NbTi₂CrN₄ (space group No. 160)
functional: MACE-MPA-0 (machine-learned potential)
remark: without LO-TO splitting
highest-frequency Γ mode without LO–TO splitting: 546 cm-1

Pb2CdSTe2 (space group I4/mmm)
functional: SevenNet-0 (machine-learned potential)
remark: without LO-TO splitting
highest-frequency Γ mode without LO–TO splitting: 249 cm-1

NiKSbBr₂Cl₄ (space group No. 5)
functional: PET-OMat-S (machine-learned potential)
remark: without LO-TO splitting
highest-frequency Γ mode without LO–TO splitting: 233 cm-1

PtCu3Al3 (space group R3m)
functional: SevenNet-l3i5 (machine-learned potential)
remark: without LO-TO splitting
highest-frequency Γ mode without LO–TO splitting: 347 cm-1